First-principles data

ZrPo in P63/mmc, (10-10) surface plane, 9.8 Å thick film; PET-MAD-S 1.6 (machine-learned potential); E_surf: 0.5 J/m²
SrAu2AgZn2 in P-3m1, (10-10) surface, 11.6 Å film; DFT-r2SCAN (remark: doubtful); density of states within about 0.2 eV of the Fermi energy: 0.373 states/eV per atom
W4Ni3 in P1; HISS; density of states within about 0.4 eV of the Fermi energy: 0.558 states/eV per atom
HgZn5S4Se2 in P3m1, As_S (site 1 of 4), 1/16 substitution; DFT-r2SCAN; unit-cell edge length a: 3.925 angstrom; cell parameter along the c axis: 19.52 angstrom; mean dopant–neighbour distance over the 4 closest atoms: 2.396 angstrom; atomic volume change ΔΩ/Ω_0: 0.418 %
Rh3Ga in Pm-3m, (111) surface, 13.1 Å film; r2SCAN+SOC; density of states within about 0.2 eV of the Fermi energy: 1.153 states/eV per atom
Fe8N in I4/mmm, (101) surface plane, 16.5 Å thick film; DFT-HSE06; calculated band gap: 0.0 eV
NiCuTe in F-43m, (110) surface, 6.1 Å film; DFT-HSE06; calculated band gap: 0.0 eV
Co6Ga5Al in Cmmm; GAM; density of states within about 0.4 eV of the Fermi energy: 0.587 states/eV per atom